DFT results

compound, symmetry, theory, mean distance d_avg of the 10 nearest atoms from the Rb site [Å]
RbHS, P21/m, DFT-PBEsol, 3.316